Simulation summary

Formula & Space group & Method & Result & lab value \\
\hline
Nb₃B₄ & Immm & r2SCAN & resistivity at 300 K (a) 8.1 μΩ cm; resistivity at 300 K (b) 11 μΩ cm; resistivity at 300 K (c) 12 μΩ cm & resistivity = 34 μΩ cm (298 K) \\
ErIr₃B₂ & P6/mmm & r2SCAN & resistivity at 300 K (a) 84 μΩ cm; resistivity at 300 K (c) 30 μΩ cm & - \\
Mg₂Cu₃Si & P6₃/mmc & r2SCAN & resistivity at 300 K (a) 10 μΩ cm; resistivity at 300 K (c) 4.4 μΩ cm & - \\
SrIrGa₆ & P4/mmm & PBEsol + SOC & resistivity at 300 K (a) 22 μΩ cm; resistivity at 300 K (c) 38 μΩ cm & - \\